At the GGA-PBE level, neutral F in an interstitial position (F(i)) in MoSiC2 [P-4m2, no. 115] (32-atom supercell, +1% in-plane biaxial strain, (001)-oriented in the ordered crystal's frame) shows a largest displacement magnitude among host-lattice atoms of 0.188 Å.
According to GGA-PBEsol, neutral H in an interstitial position (H(i)) in Ti3VO8 [Cmmm, no. 65] (24 atoms/cell) has a largest displacement magnitude among host-lattice atoms of 0.257 Å.
At the r²SCAN level, a neutral S self-interstitial (S(i)) in Zn4SSeTe2 [P-42m, no. 111] (32 atoms/cell) shows a largest displacement magnitude among host-lattice atoms of 1.024 Å.
According to GGA-PBEsol, a neutral N interstitial in Sn3Ge3N8 [R-3m] (28-atom cell) has a largest displacement magnitude among host-lattice atoms of 0.521 Å.